DFT results

defect chalcopyrite zinc gallium selenide (No. 82), start: r²SCAN by G0W0@r2SCAN => least direct gap by G0W0 from r2SCAN 2.95 eV, excess of the least direct gap over the band gap by G0W0 from r2SCAN 0.00 eV; vs expt.: band gap 2.2 eV (defect chalcopyrite, 298 K, approximate)
HfAl4C4 (No. 186), start: r²SCAN by G0W0@r2SCAN => least direct gap by G0W0 from r2SCAN 1.46 eV, excess of the least direct gap over the band gap by G0W0 from r2SCAN 0.72 eV